First-principles data

Formula  Space group  Case  Theory  Remark  Result
molybdenum nickel phosphide MoNiP  No. 62  -  DFT-r2SCAN  -  plasma frequency 3.14 eV; rms Fermi velocity 2.57 ×10⁵ m/s; resistivity times mean free path 13.4 ×10⁻¹⁶ Ω m²; lowest plasma frequency 3.04 eV; highest plasma frequency 3.21 eV; resistivity times mean free path along best axis 12.4 ×10⁻¹⁶ Ω m²
rubidium lead protactinium oxide RbPbPaO<sub>5</sub>  No. 15  -  DFT-r2SCAN  -  electron mass (at 13° from [101]) 0.71 m_e; electron mass (along b) 1.2 m_e; electron mass (at 9° from [10−1]) 1.2 m_e
TlPSeS<sub>2</sub>  No. 71  -  r²SCAN+rVV10  -  calculated least direct gap 1.49 eV; calculated band gap with spin-orbit coupling 1.49 eV
zirconium molybdenum carbide Zr<sub>2</sub>Mo<sub>2</sub>C<sub>3</sub>  No. 12  -  DFT-r2SCAN  -  bulk modulus 217 GPa
barium iridium tin germanide BaIrSnGe<sub>2</sub>  No. 107  -  DFT-r2SCAN  -  elastic constant (C11) 151 GPa; elastic constant (C12) 53.9 GPa; elastic constant (C13) 55.5 GPa; elastic constant (C33) 151 GPa; elastic constant (C44) 40.1 GPa; elastic constant (C66) 42.6 GPa
intermetallic WPtCu  No. 129  -  DFT-r2SCAN  metallic, and in good metals electrons carry most of the heat  electronic thermal conductivity by Wiedemann Franz at 300 K 61 W/(m K); bulk over shear modulus 2.50; longitudinal sound speed 4.63 km/s; transverse sound speed 2.36 km/s; mean sound speed 2.65 km/s; Debye temperature 326 K; minimum lattice thermal conductivity 0.89 W/(m K)
KVO<sub>2</sub>F<sub>2</sub>  No. 11  -  DFT-r2SCAN  -  hole mass (along b) 0.67 m_e; hole mass (along [101]) 18 m_e
SrMgSi2  Pnma  -  DFT-r2SCAN  -  elastic constant (C11) 121 GPa; elastic constant (C12) 24.5 GPa; elastic constant (C13) 27.2 GPa; elastic constant (C22) 118 GPa; elastic constant (C23) 21.1 GPa; elastic constant (C33) 126 GPa
GdInI  P-3m1  -  r²SCAN+rVV10  -  distance to the next valence band of its spin 0.19 eV
CrPSe  No. 198  -  r²SCAN + SOC  -  orbital moments (spins along a, Cr) -0.014 μB
Tl2PaCl6  P21/c  -  r²SCAN+rVV10  -  electrons per atom (filled shells, Cl 3p) 5.3; band centre from the valence band top (filled shells, Cl 3p) -4.14 eV
Y4Rh5In  P4/mmm  -  DFT-r2SCAN  -  nearest neighbours (Rh–In) 2.83 Å; nearest neighbours (Y–Rh) 2.94 Å
MnSn2SbTe5  Cmc21  119Sn Mössbauer spectrum  r²SCAN+rVV10  -  mean isomer shift against CaSnO3 or SnO2 3.36 mm/s
MgIn5  C2/m  -  DFT-r2SCAN  -  plasma frequency 8.18 eV; rms Fermi velocity 12.9 ×10⁵ m/s; resistivity times mean free path 10.0 ×10⁻¹⁶ Ω m²; lowest plasma frequency 8.07 eV; highest plasma frequency 8.24 eV; resistivity times mean free path along best axis 9.91 ×10⁻¹⁶ Ω m²
lanthanum gold selenide La<sub>5</sub>AuSe<sub>8</sub>  No. 82  -  r²SCAN+rVV10  -  volume 26.2 Å³/atom
Tm2CBrCl  P3m1  -  r²SCAN+rVV10  -  electron density of states mass 1.5 m_e; effective density of conduction states at 300 K 4.7e+19 per cm³; distance to the next conduction band 3.50 eV; hole mass 2.2 m_e; hole density of states mass 5.0 m_e; effective density of valence states at 300 K 2.8e+20 per cm³
strontium copper fluoride Sr<sub>2</sub>Cu<sub>5</sub>F<sub>14</sub>  No. 15  -  r²SCAN shifted to the HSE06 gap  -  refractive index at long wavelengths 1.54; electronic permittivity 2.38; refractive index at 589 nm 1.56; birefringence at long wavelengths 0.045; birefringence at 589 nm 0.051; Abbe number 51
intermetallic LaPd<sub>9</sub>Cu<sub>3</sub>  No. 12  -  DFT-r2SCAN  -  mean Bader charge (La) 1.69 e; mean Bader charge (Pd) -0.24 e; mean Bader charge (Cu) 0.17 e
ordered LaIn<sub>0.5</sub>Al<sub>1.5</sub>  No. 69  -  DFT-r2SCAN  -  interband ε2 (3 eV) 13; interband ε2 (5 eV) 9.8
C<sub>7</sub>H<sub>11</sub>N<sub>3</sub>O<sub>5</sub>  No. 4  -  r²SCAN+rVV10  -  electrons per atom (filled shells, N 2p) 3.6; band centre from the valence band top (filled shells, N 2p) -5.91 eV
double perovskite Ca<sub>2</sub>CrTaO<sub>6</sub>  -  -  r²SCAN+U  -  volume 11.5 Å³/atom
C<sub>16</sub>H<sub>24</sub>Cl<sub>4</sub>CuN<sub>2</sub>  No. 5  -  r²SCAN+rVV10  -  electron mass (along b) 12 m_e
intermetallic CaPd<sub>6</sub>Sn<sub>4</sub>  No. 187  119Sn Mössbauer spectrum  DFT-r2SCAN  -  mean isomer shift against CaSnO3 or SnO2 1.76 mm/s
Na<sub>3</sub>Cu<sub>2</sub>SbO<sub>6</sub>  No. 12  -  r²SCAN+U  -  mean field temperature 48 K; Curie Weiss temperature -6.0 K; magnon bandwidth 35 meV; fastest magnon speed 12 km/s; slowest magnon speed 0.73 km/s